DFT results

rev-vdW-DF2 run on Cu-Zn compound Cu7Zn2, film, in (10-10) orientation,, about 12 Å thick finished: vacuum work function = 4.97 eV
PBEsol run on CsHSe [P-1], neutral Se vacancy, 36-atom cell finished: mean outward displacement of first-shell atoms from the defect site = -1.589 angstrom, maximum host-atom displacement = 1.594 angstrom